First-principles data

Ta-W-Co compound TaWCo<sub>6</sub> (P4/mmm, no. 123), -3.6% (001) biaxial strain by SevenNet-0 (machine-learned potential) → average volume per atom 11.6 Å³/atom
Zn<sub>3</sub>Be<sub>2</sub>S<sub>3</sub>Se<sub>2</sub> (R3m, no. 160), -2.25% (0001) biaxial strain by PBEsol → average volume per atom 17.8 Å³/atom
InAlN<sub>2</sub> (indium aluminum nitride) (P3m1, no. 156) by PET-OMAD-S (machine-learned potential) → E<sub>f</sub> -0.65 eV atom⁻¹
Mo<sub>2</sub>SSe<sub>3</sub> (P-3m1, no. 164) by r²SCAN+D3(BJ) → cell parameter a 3.268 angstrom, c-axis lattice parameter 25.68 angstrom, mass per unit volume 6.446 g/cm^3, average nearest-neighbour interatomic distance 2.486 angstrom, d<sub>min</sub>(Mo–first shell) 2.416 angstrom, d<sub>max</sub> from Mo to its first coordination shell 2.526 angstrom